First-principles data

LuVO3 [Pnma] / r2SCAN+U / lowest optical vibration at Γ 83 cm⁻¹
InZn2AgTe4 [#121] / r2SCAN+rVV10 / lattice thermal conductivity along a at 300 K by the Boltzmann equation in r2SCAN 3.79 W/(m K) / lattice thermal conductivity along b at 300 K by the Boltzmann equation in r2SCAN 3.79 W/(m K) / lattice thermal conductivity along c at 300 K by the Boltzmann equation in r2SCAN 3.33 W/(m K) / free path beyond which half of the heat is carried at 300 K by the Boltzmann equation in r2SCAN 100.8 nm / mean lattice thermal conductivity with one isotope of each element at 300 K by the Boltzmann equation in r2SCAN 3.67 W/(m K) / share of the heat-carrying phonons' scattering that is by four-phonon collisions at 300 K by the Boltzmann equation in r2SCAN 23.1 %
InCo2Zr2 [#127] / r²SCAN / volume 17.4 Å³/atom
Cu2InAlO4 [P-3m1] / HSE / calculated band gap 2.12 eV
TiCrPdO6 [#102] / r²SCAN / volume 10.2 Å³/atom
ZrZn [Pm-3m] / r2SCAN+rVV10 / density 7.16 g/cm³ / energy above competing phases -29 meV/atom / cohesive energy 4.16 eV/atom / states at Fermi level 0.15 per eV per atom
LaFeSi [P4/nmm], gap: HSE06, wavelength: 365, period: 100, width: 30, height: 150 / r2SCAN, with independent particles / film's refractive index n at 365 nm 3.01 / film's extinction coefficient k at 365 nm 2.34
CdGeAsP [I212121], (013) surface / r²SCAN / surface energy 0.65 J/m2